ωB97M-V//r2SCAN+rVV10 run on hydroxylated ZrO₂(-111) in the monoclinic phase, with 4.5 bridging OH/nm², H2 adsorbed on a full inhibitor layer of bis(dimethylamino)dimethylsilane (bound by SiMe2(NMe2)2 + H* → SiC4H12N* + C2H7N; 2.3 per nm²), 1.33 nm² cell (remark: r2SCAN+rVV10 missed its lab check on layers' densities and losses) finished: non-dissociative adsorption energy (negative if bound) = -0.20 eV
optB88-vdW on rev-vdW-DF2 geometries run on clean Co(0001), ordered monolayer of the thiol C8H18S (R-SH → RS* + ½ H2, R = octyl), 4.76 molecules per nm², 1 per cell (remark: not checked against measurements; noisy by about 0.05 eV) finished: work function of the bare surface = 5.24 eV
r2SCAN on r2SCAN+rVV10 geometries run on pristine surface of amorphous InGaZnO₄, C atom (bonded to 3 H and C; C-C 1.54 Å) of intact adsorbed GaEt3, coverage 0.86 per nm² (remark: one small patch, and a learned potential made the glass; partly dissociated, with a bond stretched by over 18%; at best metastable, as a reacted form is lower) finished: atoms-in-molecules (AIM) charge on C in the ground state = -0.04 e, Bader charge on C in the core-hole state, including the charge of the hole = -1.07 e, adsorbate's uptake of Bader electrons in response to core ionisation (overstates the charge transfer) = 0.19
DFT-HSE06 run on rutile stannic oxide [P4₂/mnm], Si on the Sn site (Si_Sn), charge +1, spin 1/2, about C2v symmetry, nucleus: Sn with 6 O at 2.06 to 2.11 Å, 4.85 Å from the atom with the most spin (remark: the isotropic part lacks core polarization) finished: smallest-magnitude principal value of the ¹¹⁹Sn hyperfine tensor = 7.71 MHz, A(¹¹⁹Sn) principal value (middle in magnitude) = 7.73 MHz, principal ¹¹⁹Sn hyperfine coupling constant of largest magnitude = 8.79 MHz
DD-r2SCAN run on θ-Al2O3 [C2/m], Mg on Al's site, in its lowest form at each charge (remark: not checked against measurements) finished: V_rel (q = -1, EF = VBM) = 5.1 Å^3, relaxation volume (charge state -1, electron reservoir at the CBM) = -2.2 Å^3, formation energy shift per percent of tensile biaxial (001) strain, q = -1, at EF = EV = -114 meV/%, formation energy change per unit tensile strain under [100] uniaxial stress, q = -1, EF at the valence band maximum = -19 meV/%
r2SCAN+rVV10 run on m-HfO₂ (space group P21/c) with substitutional Gd at 6.25% and Ce at 3.12% of cation sites plus charge-compensating vacancies at 1.56% of O sites, stress-free, one quasi-random Hf29Gd2CeO63 cell finished: mean static dielectric constant at fixed strain = 18.1, smallest eigenvalue of the static εr tensor at zero strain change = 15.3, intermediate principal static κ at fixed strain = 18.8, greatest principal value of the static relative permittivity tensor at zero strain change = 20.1
DFT-r2SCAN run on GaN (P63mc) at a doping level of 1.2×10²¹ cm⁻³ (2.78% substitution of N by Te), periodic array of neutral dopants, at the undoped r2SCAN lattice, no spin-orbit coupling (remark: the same calculation in HSE06 missed its lab check) finished: theoretical electron-induced band gap change in the pristine host (jellium model, equal carrier density) = -0.023 eV, upward shift of the absorption onset energy (pristine host, same electron density, uniform neutralising background) = 1.509 eV, electron effective mass from the plasma frequency (undoped host in jellium, same n) = 0.462 m_0, bare plasma energy of the jellium-doped host at the same electron density = 1.91 eV
scalar-relativistic Hartree-Fock run on isolated neutral F–Kr diatomic system, lowest electronic state found, relative to the separate atoms (remark: not checked against measurements) finished: pair potential V(r) at r = 1 Å = 50.35 eV, pair potential V(r) at r = 1.1 Å = 31.53 eV, pair potential V(r) at r = 1.2 Å = 20.51 eV, pair potential V(r) at r = 1.3 Å = 13.85 eV, pair potential V(r) at r = 1.4 Å = 9.657 eV, pair potential V(r) at r = 1.5 Å = 6.888 eV
PW6B95-D3(BJ)//ωB97X-D3(BJ) run on gas-phase formation of WClF₅ and AlCl₂F from WF₆ and AlCl₃ via ligand exchange (remark: not checked against measurements; a lower saddle may exist) finished: enthalpy of the singlet transition state for step 1 of 2 relative to the separated reactants at 298 K = 4.7 kJ mol⁻¹
r2SCAN+rVV10 run on chlorinated m-HfO₂(-111), Cl areal density 9.2 × 10¹⁴ cm⁻², top Hf atom (originally bonded to 4 O and 3 Cl) carrying 2 Br (the surface has 2 Cl fewer), 1.31 nm² cell (remark: includes the strain of a crowded layer) finished: Hf Bader charge = 2.44 e, overall QTAIM (Bader) charge of the ligands = -1.17 e, Hf atom outward displacement = 2.63 angstrom, shortest Hf–surface bond length = 2.07 angstrom, number of unbroken bonds between the Hf atom and the surface = 3
B3LYP-D4/C-PCM run on Si-O bond breaking by H₃PO₄(aq) plus H₃O⁺(aq) in SiO₂ modeled as a Si(OH)F₂-OSiH₃ cluster, 3 further explicit waters, etchant at 1 mol/L, its parts already together, associative path (remark: this method missed its lab check) finished: G(top) − G(bottom) at 25 °C for the two points that set the ωB97M-V barrier = 49.8 kJ mol⁻¹
r2SCAN+rVV10 run on monoclinic (P21/c) HfO2 with In on 12.5% of the cation sites and Nb on 12.5% of the cation sites, stress-free, one quasi-random Hf24In4Nb4O64 cell (remark: not checked against measurements) finished: shortest edge length of the pseudo-cubic unit cell = 5.084 angstrom, bpc (apc ≤ bpc ≤ cpc) = 5.180 angstrom, length of the longest pseudocubic cell edge = 5.254 angstrom
DFT-r2SCAN run on oxygen vacancy in amorphous mixed In–Zn oxide, metal ratio In:Zn = 1:3 (remark: a learned potential made the glass; not checked against measurements; the RPA puts such levels lower in energy; leaves out sites that trap nothing; some of its traps are shallow in r2SCAN, and may ionise in a larger cell) finished: SD of the (+2/0) CTL over sites = 0.29 eV, site-to-site variation (standard deviation) of the +2/0 level, after any energetically favorable hop at each charge = 0.28 eV, standard deviation over sites of the +2/0 transition level, both charges at one site = 0.21 eV
PBE0-D3(BJ)//ωB97X-D3(BJ) run on gas-phase dissociation GeH(OMe)2 → Ge(OMe)2 + H (remark: not checked against measurements) finished: dissociation energy at 0 K = 1.11 eV
rev-vdW-DF2 run on MoO₂Cl₂ + B → MoO₂Cl + BCl reaction with all species adsorbed on Mo(321) (remark: this method puts whole depositions too far uphill) finished: ΔEr (each adsorbed species calculated separately) = 0.10 eV
HSE06 on r2SCAN geometries run on amorphous Ga-Zn-O with Ga:Zn = 5:1, O atom (bonded to 3 Ga at 1.85 to 1.90 Å), defect-free, quenched sample 2 (remark: such values missed their lab check; a learned potential made the glass) finished: ¹⁷O quadrupolar coupling constant C_Q = 4.12 MHz
r2SCAN+rVV10 run on otherwise H-passivated Si(001)-2×1 surface, reaction BH3(g) → BH2* + H* (dissociative adsorption; BH2 goes to the Ge atom and H to the Si atom) at the two atoms of one dimer (bare Si and bare Ge), 2.36 nm² cell (remark: this method missed its lab check on barriers) finished: Ea (relative to the adsorbed state) = 0.07 eV, saddle-point energy relative to the separated reactants = -1.94 eV
DD-r2SCAN run on α-quartz SiO2 [P3221], As on O's site, net spin 0 μB at charge +3 and 1 μB at charge +2 (remark: it has rearranged away from the named sites; a lower electronic state was found; an unsure charge correction; a lower state was found; such values missed their lab check) finished: E_rel (q = +3, from the q = +2 geometry) = 1.87 eV, E_rel (q = +2, from the q = +3 geometry) = 2.34 eV
r2SCAN with a full core hole run on amorphous mixed oxide of indium, gallium and zinc in the atomic proportions 5:1:6, O atom (neighbours Zn at 1.97 Å (which has 4 O), Zn at 1.97 Å (4 O), In at 2.09 Å (5 O), In at 2.15 Å (5 O)), defect-free, quenched sample 2, 1 eV broadening, energy scale calibrated to ZnO's measured peak (remark: such values missed their lab check; a learned potential made the glass) finished: O K-edge absorption threshold (taken at a cross-section of 0.25 Mb) = 532.25 eV, O K-edge absorption centroid position in the 528–548 eV window = 538.40 eV, position of the 1st of 4 absorption peaks at the O K edge = 533.5 eV, position of the 2nd of 4 oxygen K-edge absorption peaks = 535.0 eV, energy position of peak 3 of 4 in the O K-edge absorption spectrum = 537.5 eV, energy position of peak 4 of 4 in the O K-edge X-ray absorption near-edge structure = 546.7 eV
DFT-r2SCAN run on polar o-ZrO₂ with 6.25% of the cations replaced by Sb and 1.56% of the O sites left vacant as compensation, stress-free, one quasi-random Zr30Sb2O63 cell (remark: not checked against measurements) finished: bulk modulus K (VRH) = 188 GPa, shear modulus (Voigt–Reuss–Hill average) = 97 GPa
r2SCAN ΔSCF on r2SCAN+rVV10 geometries run on clean (110) surface of NiAl, Ru atom (in a molecule with no bond to the surface; bonded to 10 C) of intact adsorbed Ru(EtCp)2, coverage 1.08 per nm² (remark: not checked against measurements; the hole is probably overscreened in this small cell; a charge-transfer final state, so the main line may lie higher; less sure for a transition metal in a compound) finished: core-level Ru 3d5/2 binding-energy shift (relative to Ru bonded to 10 C in gaseous Ru(EtCp)2, after adding the adsorbate-free surface's work function) = -0.50 eV, final-state (screening) part of the Ru 3d5/2 shift (relative to Ru bonded to 10 C in gaseous Ru(EtCp)2, after adding the adsorbate-free surface's work function) = -1.19 eV
rev-vdW-DF2 run on the reaction Mo(N(CH3)2)(NH)* → Mo(N(CH3)2)N* + H* on Mo/N-terminated β-Mo2N(001) finished: breaking N-H bond distance at the TS = 1.50 angstrom, magnitude of the TS imaginary frequency with the slab atoms held fixed = 1325 cm⁻¹, net Bader charge on the adsorbate in the activated complex = -0.75 e, ZPVE correction to the forward barrier height = -0.16 eV
r2SCAN+rVV10 run on β-Si₃N₄(0001) surface with 6.0 NH₂ groups and 6.0 NH groups per nm², etch step (*N)2SiF2 + MeOH(g) → (*N)SiF2(OCH3) + *NH (MeOH breaking the Si-N back bond; once the site has reacted with 1 HF; the site also has a dative bond to *NH2), 1.50 nm² cell (remark: this method missed its lab check on barriers) finished: forward barrier from the adsorbed state = 1.87 eV, relative TS energy (separated reactants = 0) = 1.26 eV
ωB97M-V//ωB97X-D3(BJ) run on RuF₂⁺ formation from gas-phase RuHF₂ (e⁻ + RuHF₂ → RuF₂⁺ + H + 2e⁻) (remark: not checked against measurements) finished: thermochemical threshold Eth(0 K) = 12.60 eV